Crystal  Method  Remark  Co spin magnetic moment ms [Bohr magnetons]
columbite CoNb2O6  PBE+D3  D3 may have made this false  2.44